DFT results

r²SCAN run on Ni8 Rh1 Ti2 in C2/m finished: density of states within about 0.4 eV of the Fermi energy = 1.104 states/eV per atom
rVV10 run on Co2AlSi in Fm-3m, no spin finished: density of states within about 0.4 eV of the Fermi energy = 0.793 states/eV per atom, energy relative to the ferromagnetically initialized state = 55.23 meV per Co atom
r²SCAN run on Fe6 Mn3 Ni4 Pt2 in P-1 finished: density of states within about 0.4 eV of the Fermi energy = 0.675 states/eV per atom, spin polarization near the Fermi level = -50.24 %, max. atomic spin moment ms = 3.473 μB
r²SCAN run on In4 S3 Si1 in Fmmm finished: density of states within about 0.4 eV of the Fermi energy = 0.235 states/eV per atom
r²SCAN run on Cd5 Fe1 Zr6 in Immm finished: density of states within about 0.4 eV of the Fermi energy = 0.695 states/eV per atom
DFT-LDA run on Ni7 Pd1 Si8 in Cm finished: density of states within about 0.4 eV of the Fermi energy = 0.291 states/eV per atom
GGA-PBEsol run on Ag5 V1 in P2/m, at 1.5 GPa finished: density of states within about 0.4 eV of the Fermi energy = 0.625 states/eV per atom, max. atomic spin moment ms = 2.496 μB
r²SCAN run on Co2 Mo1 Ti3 in P-3m1, on the lattice of Ti3MoRh2 (remark: doubtful) finished: density of states within about 0.4 eV of the Fermi energy = 0.623 states/eV per atom, spin polarization near the Fermi level = 22.20 %, max. atomic spin moment ms = 1.372 μB
HSE run on HfZrTiNi4As3P in Pm (remark: doubtful: the average over energy may be far from the value at the Fermi level itself, and can even change the other way) finished: density of states within about 0.4 eV of the Fermi energy = 0.196 states/eV per atom
BEEF-vdW run on Co5 Mo3 in P4/mmm finished: density of states within about 0.4 eV of the Fermi energy = 1.144 states/eV per atom, spin polarization near the Fermi level = -29.02 %, max. atomic spin moment ms = 1.534 μB
r²SCAN run on Co2 In3 Ni6 Pd1 in P3m1 finished: density of states within about 0.4 eV of the Fermi energy = 0.849 states/eV per atom, spin polarization near the Fermi level = -41.58 %, max. atomic spin moment ms = 1.700 μB
HSE06+D3(BJ) run on Pd3 Se7 Ta1 Te1 in Pm, +1.2% uniaxial strain along [001] finished: density of states within about 0.4 eV of the Fermi energy = 0.297 states/eV per atom, strain energy per atom = 0.716 meV/atom, tension-positive uniaxial stress = 0.974 GPa